| compound | symmetry | case | theory | hole mass (harmonic mean over directions) [m_e] | energy relative to the unstrained cell [meV/atom] | mean in-plane stress, positive in tension [GPa] |
|---|---|---|---|---|---|---|
| AlSiO3 | P-31m | +1.5% biaxial strain in the (0001) plane | r²SCAN-L | 0.914 | 5.679 | 6.194 |